First-principles data

Crystal, Space group, Case, Theory, Minimum O-Al distance [Å], off-center displacement of O [Å]
AlNi, #221, "Si_Al–O_Ni pair with O off-center, CsCl type structure, 108-site supercell, 3.29 Å apart, on lattice sites 2.48 Å apart, sharing no host neighbours, O beside 4 Al and 1 Ni", r2SCAN meta-GGA, 1.96, 1.16